Calculated properties

DFT-r2SCAN gives Ta replacing W at the (112)[1-10] STGB in C11b WSi2 (on the most open W site of the GB, 1 solute/0.82 nm²) (remark: not checked against measurements) an energy of the segregated solute minus that of the solute on a substitutional site in bulk WSi2 of -0.66 eV.